With r2SCAN meta-GGA, we obtain for Rh₂Zn (space group No. 12) a Vzz(Zn) of -2.78 ×10²¹ V/m², an electric field gradient asymmetry η at the zinc nucleus of 0.76, a Zn NQCC (absolute value) of 8.21 MHz and a position of the highest-frequency peak in the zinc NQR spectrum of 2.26 MHz.
With r2SCAN meta-GGA, we obtain for TaFe2B2 (space group I4/mmm) a density of states at the Fermi level of 0.44 per eV per atom.
With r2SCAN meta-GGA, we obtain for Y₃MnFe₈ (space group No. 160) a mean atoms-in-molecules (AIM) charge on Y of 1.42 e, a mean atoms-in-molecules (AIM) charge on Mn of 0.22 e and a mean atoms-in-molecules (AIM) charge on Fe of -0.56 e.
With r2SCAN meta-GGA, we obtain for Sr₁₀Cu₅WMo₄O₃₀ (space group No. 12) a density of states effective mass for electrons of 5.2 m_e, a CB effective density of states at room temperature of 3e+20 per cm³, an energy offset of the next same-spin conduction band of 0.02 eV, an effective mass of holes of 1.7 m_e, a density of states effective mass of holes of 5.7 m_e and a valence band effective density of states Nv at room temperature of 3.4e+20 per cm³.